Calculated properties

crystal & symmetry & case & functional & remark & Voronoi atomic spin population ρ [electrons] \\
\hline
HfO2 & Pca21 & F on O's site next to Y on Hf's site, charge +1, spin 1/2, on the O site with 3 Hf at a mean 2.10 Å, about C1 symmetry, nucleus: Hf with 7 O at 2.09 to 2.23 Å, 2.12 Å from the atom with the most spin & r2SCAN on HSE06 geometries & the electron may be partly the host's own & -0.011 \\